Computed values

Compound & System & Functional & Remark & Result \\
\hline
vacuum-separated Hf₀.₅Zr₀.₅O₂ (011) slab containing 6 cation planes and constructed from the non-centrosymmetric orthorhombic structure (space group Pca2_1) & polarized along c, alternating planes of hafnium and zirconium, F⁻ attached to the positive face and fluorine substituted for oxygen on the negative face, 1 of each per 37 Å² & r2SCAN+rVV10 & not checked against measurements & polar displacement in the film's middle as a share of the bulk's (along the bulk's direction) 107 %; polar displacement of the cations relative to the anions in the film's middle (in-plane magnitude) 0.222 Å; polar displacement of the cations relative to the anions in the film's middle (toward the positive face) 0.218 Å \\
gaseous SiOCl2⁻ & doublet, anion of: dichlorooxosilicon & ωB97X-D3(BJ) & - & zero-point energy 0.167 eV \\
oxygen vacancy (V_O) in amorphous indium gallium zinc oxide with In:Ga:Zn = 3:2:1 & Δμ = 0 relative to ½O₂, EF = CBM, sample 7 with 174 atoms & HSE06 (relaxed in HSE06) & a learned potential made the glass; not checked against measurements & formation energy at the most stable site (charge +2) 2.30 eV; formation energy at the most stable site (charge 0) 2.41 eV \\
an isolated pair of neutral Ti and Sn atoms & lowest electronic state found, relative to the separate atoms & scalar-relativistic PBE0 & not checked against measurements & interaction energy (0.25 Å apart) 11216.5 eV; interaction energy (0.3 Å apart) 7266.5 eV; interaction energy (0.35 Å apart) 4895.1 eV; interaction energy (0.4 Å apart) 3429.6 eV; interaction energy (0.45 Å apart) 2483.3 eV; interaction energy (0.5 Å apart) 1850.1 eV \\
anatase (TiO₂) & Y_Ti defect, charge +1, spin 1, about D2d symmetry, nucleus: Y with 6 O at 2.14 to 2.33 Å, part of the defect, 2.33 Å from the atom with the most spin & DD-PBE0 on HSE06 geometries & a lower, rearranged state exists & net spin on the atom (in its Voronoi cell) -0.003 electrons \\
α-cristobalite SiO2(101) with 4.9 Si-H per nm² & reaction Si-H* + HfCl4 → Si-Cl* + HfHCl3, 1.63 nm² cell & rev-vdW-DF2//r2SCAN+rVV10 & not checked against measurements & reaction energy (from the separated reactants to the adsorbed products) 0.71 eV; reaction energy (from the separated reactants to the separated products) 1.07 eV; desorption energy of the gaseous product 0.36 eV \\
gaseous Si(OMe) & name: methoxosilicon & ωB97X-D3(BJ) & - & zero-point energy 1.146 eV; lowest harmonic wavenumber 132 cm-1; highest harmonic wavenumber 3145 cm-1 \\
a shorted capacitor of polar (Pca21) Hf0.5Zr0.5O2 (001) between Re(0001) electrodes & 8 cation planes thick, ordered alloy, hcp Re strained to fit the film, abrupt single-domain model, polarization counted from cubic fluorite & PBEsol on r2SCAN+rVV10 geometries & not checked against measurements; the electrode is strained by up to 5.5% & out-of-plane electric field in the film (negative if it opposes the polarization) 3.1 MV/cm \\